Calculated properties

| formula | space group | case | theory | remark | result |
|---|---|---|---|---|---|
| InAs (F-43m) with B replacing 1.56% of the In atoms (2.8×10²⁰ cm⁻³) | - | periodic array of neutral dopants, at the undoped r2SCAN+rVV10 lattice, no spin-orbit coupling | r²SCAN | not checked against measurements | band velocity relative to the undoped band's (corrected for the array's band folding, conduction band, at the level that one electron per dopant would reach) 0.98; spectral weight kept by the unfolded band (conduction band, at the level that one electron per dopant would reach) 90 %; share of the band on B (conduction band, at the level that one electron per dopant would reach) 2.4 %; share of the band on the replaced atom before doping (conduction band, at the level that one electron per dopant would reach) 1.0 % |
| InGaZnO4 (IGZO) | P2/m, monoclinic | nearest-neighbor V_Zn–N_O pair, with its cations ordered, on the O site with 2 Ga + 2 Zn neighbours at a mean 1.99 Å, net spin 2 μB at charge +1 and 1 μB at charge 0 | HISS + one-dimensional multiphonon theory with HSE06 coupling | one charge is never the lowest (negative U); such values missed their lab check badly, and real capture can be far faster | direct multiphonon capture cross-section at 300 K (hole capture at charge 0) 8.4e-21 cm² |
| In-Zn-O in the amorphous phase (In:Zn at. ratio 2:1) | - | O atom (bonded to 4 In; 3.41 Å from the defect) at an O vacancy holding two H (charge 0; as two H on metals; the missing O was bonded to 4 In; nearest metals In at 1.9 Å, In at 2.1 Å, In at 2.4 Å, In at 2.6 Å and In at 3.4 Å) | HSE06 on r²SCAN geometries | such values missed their lab check; a learned potential made the glass | quadrupole coupling C_Q of ¹⁷O -2.19 MHz |
| SiH2I2* → SiHI2* + H* on NiSi(111) (Ni/Si-terminated) with 1.9 nm⁻² of preadsorbed N,N'-dimethylacetamidinate | - | 1.54 nm² cell, Me-amd: N,N'-dimethylacetamidinate | harmonic transition-state theory on optB88-vdW//rev-vdW-DF2 | the same calculation in rev-vdW-DF2 missed its lab check on clean surfaces' barriers; the layer rearranges into a higher form than its reference, and a lower one may exist; the search may have missed a lower arrangement of the layer; getting through the layer probably has a higher barrier; only an estimate, as no saddle converged | log10 of the backward rate constant in s⁻¹ (300 °C, per site at unit coverages) -0.3; log10 of the reaction probability per collision from the gas (300 °C, if the layer doesn't block it) -0.2 |
| monoclinic hafnium oxide | P2_1/c, monoclinic | nearest-neighbor H_i–Sn_Hf pair, net spin 0 μB at charge -1 and 1 μB at charge -2, in a metastable form at charge -2 | HISS | one charge is never the lowest (negative U); the pair isn't bound at some charges; the host also self-traps holes; such values missed their lab check | vertical emission energy if radiative (hole capture at charge -2) 4.46 eV |
| Ir(hfac)(CO)2 adsorbed on Ir(211) precovered with 1.1 hfac per nm² | - | 1.82 nm² cell, hfac: hexafluoroacetylacetonate | optB88-vdW//rev-vdW-DF2 | the same calculation in rev-vdW-DF2 missed its lab check on clean surfaces | adsorption energy (negative if bound) -3.99 eV |
| WCl3I3 + HI → WCl2I4 + HCl (gas-phase protonolysis) | - | - | PW6B95-D3(BJ)//ωB97X-D3(BJ) | the same calculation in ωB97M-V missed its lab check on transition metals' reaction enthalpies | reaction enthalpy at 298 K -2.6 kJ/mol |
| orthorhombic Pca2_1 Hf0.5Zr0.5O2 with Ga and Sc on 3.12% and 3.12% of the cation sites and compensating V_O on 1.56% of the O sites | - | stress-free, one quasi-random Hf15Zr15GaScO63 cell | r²SCAN+rVV10 | not checked against measurements | Hill bulk modulus 213 GPa; Hill shear modulus 103 GPa |
| a-SiO2 (4.1 OH/nm²) | - | band of the bend of OH bonded to Si (mixed with the motion of the slab's own bonds; Si-O stretch of OH bonded to Si; the 2nd highest in wavenumber of 3 such; one mode per cell) at the reacting site before the step O-H* + Hf(NEtMe)4 → O-Hf(NEtMe)3* + HNEtMe, 1.5 nm² cell | r²SCAN+rVV10 | one small patch, and a learned potential made the glass; less sure, as it couples to atoms that were held | share of the named motion in the band 59 % |
| (110)-oriented molybdenum with 4.8 × 10¹⁴ chlorine atoms/cm² added to its bare surface | - | recoil ejection of Mo from the surface, kick along the outward normal to the Mo atom, which has 10 Mo-Mo and 2 Mo-Cl bonds to the surface and lies 1.82 Å below the highest atom, 0.84 nm² cell at 0 K, one trajectory after a recoil of 9.989 eV | r²SCAN molecular dynamics | - | kinetic energy of the Mo along the normal (at 13.31 fs) 8.42 eV; kinetic energy of the Mo along the normal (at 25.01 fs) 5.84 eV; kinetic energy of the Mo along the normal (at 42.11 fs) 3.90 eV; kinetic energy of the Mo along the normal (at 62.17 fs) 2.87 eV; kinetic energy of the Mo along the normal (at 85.78 fs) 1.97 eV; kinetic energy of the Mo along the normal (at 112.5 fs) 1.27 eV |
| bare Rh(111) | - | O atom (bonded to H and C, and to Rh of the surface) of intact adsorbed tBuOH, coverage 1.01 per nm² | RPBE ΔSCF on r²SCAN+rVV10 geometries | not checked against measurements | core-level O 1s binding-energy shift (relative to O bonded to H and C in gaseous tBuOH, after adding the adsorbate-free surface's work function) -0.69 eV |
| polar-oriented GaN with SiO2 overlayers | - | Ga atom (bonded to 1 O at 1.89 Å and 3 N at 1.89 to 1.95 Å; bonded to the added O; 1.5 Å into the GaN from the interface at the N face (000-1) of GaN) at an N dangling bond (backed by three Ga) with O in place of the N (charge 0; 1.1 Å into the GaN from the interface at the N face (000-1) of GaN) in a stack | HSE06 ΔSCF | atoms' shifts narrowly missed their lab check; one small model of the interface | core-level Ga 2p binding-energy shift (relative to the same atom without the defect) 0.22 eV |
| In-Zn-O in the amorphous phase (In:Zn at. ratio 1:1) | - | In atom (bonded to 5 O; to 6 O without the defect; 2.52 Å from the defect) at an O vacancy (charge +2; the missing O was bonded to 4 In; nearest metals In at 2.3 Å, In at 2.5 Å, In at 2.7 Å, In at 2.8 Å and Zn at 3.1 Å) | r²SCAN | not checked against measurements; a learned potential made the glass; includes a lasting rearrangement of the glass; without the cell's charged background, about 0.2 eV higher per unit of positive charge; with the core hole its sign may differ | initial-state In 1s binding-energy shift (relative to its element's mean in the defect-free film) 0.14 eV; initial-state In 1s binding-energy shift (relative to the same atom without the defect) 0.25 eV |
| the gas-phase ion-pair formation e⁻ + TiCl3(hfac) → TiCl3⁺ + hfac⁻ + e⁻ | - | hfac: hexafluoroacetylacetonato | r²SCAN-D4//ωB97X-D3(BJ) | not checked against measurements | thermochemical threshold energy at 0 K 8.67 eV |
| beta-silicon nitride | P6_3/m, hexagonal | nearest-neighbor Ti_Si–C_Si pair, net spin 1 μB at charge -1 and 0 μB at charge -2, in a metastable form at charge -1 | r²SCAN | the spin is unsure; from an extrapolated curve; such barriers missed their lab check, and real ones can be far lower | classical capture barrier from the configuration-coordinate curves (hole capture at charge -2) 0.63 eV |
| a 4-atom Sb cluster on bare TiC(100) | - | lowest form found, unreacted with the surface | GGA-PBEsol | the same calculation in r2SCAN+rVV10 missed its lab check | binding energy per atom against isolated adatoms (positive if bound) 0.57 eV; energy to detach one atom as an isolated adatom 0.77 eV; binding energy per atom against free atoms (positive if bound) 3.60 eV; energy to split into adsorbed clusters of 2 and 2 atoms 0.22 eV |
| the gas-phase ligand exchange TaH2F3 + AlH3 → TaH3F2 + AlH2F | - | - | ωB97X-D3(BJ) | - | Ta-H distance (new bond in the first product) 1.73 Å; Ta-H Mayer bond order (new bond in the first product) 0.96; Hirshfeld charge on the Ta in the first product 0.73 e; Al-F distance (new bond in the second product) 1.66 Å; Al-F Mayer bond order (new bond in the second product) 1.08; Hirshfeld charge on the Al in the second product 0.61 e |
| HfO2/Ge(001) interface with a nearby oxygen vacancy | - | 1.1 Å into the amorphous HfO2 from interface 2, the lower (001) face of Ge against HfO2, at a site bonded to 1 Ge + 1 Hf | HSE | one site in one model; this method missed its lab check | isotropic Ge-73 hyperfine coupling of the atom with the most spin (charge state -1) -5.7 MHz |
| HfZrO4 (HZO) | Pc, monoclinic | nearest-neighbor N_O–La_Zr pair, polar orthorhombic phase, Hf and Zr in alternate (001) planes, charge +1, spin 1/2, on the O site with 2 Hf and 2 Zr at a mean 2.19 Å, about C1 symmetry, nucleus: Hf with 7 O at 1.99 to 2.45 Å and 1 N at 2.14 Å, 2.14 Å from the atom with the most spin | PBEsol on HSE06 geometries | - | net spin on the atom (in its Voronoi cell) -0.002 electrons |
| HfC (hafnium carbide) | Fm-3m, cubic | Ni_Hf defect | r²SCAN | - | Bader charge of Ni 0.74 e; magnetic moment of Ni 0 μB; relaxation volume -5.4 Å³; shortest Ni-C distance 2.29 Å |
| hafnon (hafnium silicate) | - | nearest-neighbor H_i–Al_Si pair, charge +1, spin 1/2, about C1 symmetry, nucleus: Al with 4 O at 1.68 to 1.81 Å, part of the defect, 1.81 Å from the atom with the most spin | DD-PBE0 on HSE06 geometries | the isotropic part lacks core polarization | isotropic ²⁷Al hyperfine coupling a -20.9 MHz; axial ²⁷Al hyperfine coupling b (A∥ = a + 2b) 1.48 MHz |
| wurtzite gallium nitride | P6_3mc, hexagonal | nearest-neighbor H_i–O_N pair, net spin 1 μB at charge +1 and 0 μB at charge 0, in a metastable form at charge +1 | HSE | one charge is never the lowest (negative U); the pair isn't bound at some charges; such values missed their lab check | emission width at 0 K (electron capture at charge +1) 0.57 eV |
| hydrogenated amorphous SiC with 42 atomic percent hydrogen (simulated as Si40C44H60) | - | reaction Si-C + HCl → Si-Cl + H-C of one molecule with one Si-C bond, lowest found in a search over such bonds | PBE0-D3(BJ) on r²SCAN+rVV10 geometries | barely checked against measurements; the glass is a bond-switching model; probably about 0.2 eV too low, to judge by coupled cluster on molecules; the molecule may have easier ways to react | transition-state energy (relative to the free gas and the empty glass) 0.46 eV |
| Ga-Zn-O in the amorphous phase (Ga:Zn at. ratio 1:1) | - | Zn atom (bonded to 4 O; 3.91 Å from the defect) at an O vacancy holding two H (charge +2; as one H on metal and a hydroxyl; the missing O was bonded to 2 Ga and 1 Zn; nearest metals Zn at 1.7 Å, Ga at 1.8 Å, Ga at 3.0 Å, Ga at 3.1 Å and Ga at 3.6 Å) | r²SCAN | such values missed their lab check; a learned potential made the glass; includes a lasting rearrangement of the glass | quadrupole coupling C_Q of ⁶⁷Zn -20.0 MHz; field-gradient asymmetry η 0.54 |